Computed values

PBEsol gives Al2 C1 O1 (P-4m2, No. 115) a lowest optical phonon at the zone centre (negative if imaginary) of 298.3 cm⁻¹.
PBEsol gives Bi1 Nb1 O4 (Cmc2<sub>1</sub>, No. 36) (+2% (001) biaxial strain, out-of-plane dimension fixed) a lowest optical phonon at the zone centre (negative if imaginary) of -204.7 cm⁻¹, a mean electronic relative permittivity of 6.568 and a long-wavelength refractive index (mean over directions) of 2.563.
PBEsol gives Ga1 In5 Rh4 Ru2 (I4mm, No. 107) (+3% uniaxial deformation along [110]) a lowest optical phonon at the zone centre (negative if imaginary) of 64.18 cm⁻¹.
PET-MAD-S 1.6+D3(BJ) (machine-learned potential) predicts that Cl1 N1 O1 (P2<sub>1</sub>/c, No. 14) has a lowest optical phonon at the zone centre (negative if imaginary) of 50.13 cm⁻¹.